Ni$_2$Ag$_3$ in R-3m by r²SCAN (remark: doubtful) -> magnetic moment per atom 0.27 μ_B/atom
Ir5Rh3 in P4/mmm by SevenNet-l3i5 (machine-learned potential) -> G$_H$ 105.3 GPa, polycrystalline Young's modulus (Hill) 282.6 GPa, c$_{11}$ 462.5 GPa, c$_{12}$ 173.9 GPa, c$_{13}$ 255.0 GPa, c$_{33}$ 390.4 GPa
lanthanum copper tin selenide (La3CuSnSe7) in P6_3, No. 173, ε_biax = -2.4% in the (0001) plane by optB86b-vdW -> computed energy band gap 1.14 eV
Pb$_3$Ge$_5$ in Amm2, biaxial ε$_∥$ = +0.75%, (010) plane by r²SCAN -> computed energy band gap 0.00 eV
Ca2ZnCd3Ga2Al2 in C2 by DFT-LDA (remark: doubtful: it includes the strain energy of another functional's geometry) -> E$_f$ -0.30 eV atom⁻¹
SrMo$_2$Si$_2$C in P4/mmm, shear strain of +3.6% between the [100] and [001] directions by vdW-DF3-opt1 -> electronic DOS in a window of about ±0.2 eV centered on the Fermi energy 0.483 states/eV per atom
Hf$_3$CN$_2$ in P-62m by TM -> volume per atom 12.1 Å³ per atom
Hf2ZrCo3Zn3In3 in Imm2 by r²SCAN -> mean separation ⟨d⟩ between hafnium and its 8 closest neighbors 2.735 Å
Ru2WNbTa2 in Cmmm by HSE -> electronic DOS in a window of about ±0.2 eV centered on the Fermi energy 0.383 states/eV per atom
YIrInGa$_4$ in P4/mmm by MS2 (remark: doubtful: it includes the strain energy of another functional's geometry) -> E$_f$ -0.57 eV atom⁻¹
Ga$_2$Al$_2$BP$_5$ in R3m by GGA-PBEsol (remark: without LO-TO splitting) -> highest Γ-point phonon frequency 717 cm^-1
LaOsSi$_3$ in I4mm by MACE-MPA-0 (machine-learned potential) (remark: without LO-TO splitting) -> highest Γ-point phonon frequency 359 cm^-1